Simulation summary

Compound  Space group  Method  DOS at EF [per eV per atom]
FeNiPd4  C2/m  r2SCAN meta-GGA  0.77
Y8PtGe3Te4  No. 166  r2SCAN+rVV10  0.37
Sr2NiIrAl4  Amm2  r2SCAN meta-GGA  0.48
Ta2V4W5  P-1  r2SCAN meta-GGA  0.89
TiVZn4  P4/mmm  r2SCAN meta-GGA  0.31
La3OsCl3  No. 11  r2SCAN+rVV10  0.12
Ca3RhC4  No. 12  r2SCAN meta-GGA  0.27
As10Te3  No. 166  r2SCAN+rVV10  0.090
V2AuAl  No. 123  r2SCAN meta-GGA  0.37
Ti3Cr2Ge3  No. 193  r2SCAN meta-GGA  0.87
Sc2CO  Pmmn  r2SCAN meta-GGA  0.020
SrPtGe3  No. 107  r2SCAN meta-GGA  0.30
Sc2ZrPt9  P4/mmm  r2SCAN meta-GGA  0.55
CsK4Pd3F12  No. 204  r2SCAN meta-GGA  0.56
YMg2ZrAu4  No. 123  r2SCAN meta-GGA  0.51
TaAl2  No. 63  r2SCAN meta-GGA  0.28
HoIr2  Fd-3m  r2SCAN meta-GGA  0.52
La3Ru  No. 62  r2SCAN meta-GGA  1.04
Y3PdAl2  P4/mmm  r2SCAN meta-GGA  0.36
Y4Nb2In3C3  No. 15  r2SCAN meta-GGA  0.39
Zr2RuAl3  R-3m  r2SCAN meta-GGA  0.84
SrNiUS4  P21/m  r2SCAN meta-GGA  0.56
Mg2Pd6Te  No. 189  r2SCAN meta-GGA  0.27
Mn2Pt4Cu3  No. 12  r2SCAN meta-GGA  0.34
NaClF5  No. 63  r2SCAN meta-GGA  0.084
Ra4GdIr3O12  No. 166  r2SCAN meta-GGA  0.35
La2CuSn3  No. 8  r2SCAN meta-GGA  0.59
SrMgCo2Ge2  No. 164  r2SCAN meta-GGA  0.50
Hf8Sb2As  No. 12  r2SCAN meta-GGA  0.63
NbCoIrGa  No. 119  r2SCAN meta-GGA  0.24
Sc2IrAl3  R-3m  r2SCAN meta-GGA  0.62
Zr5Co6Zn  No. 71  r2SCAN meta-GGA  0.38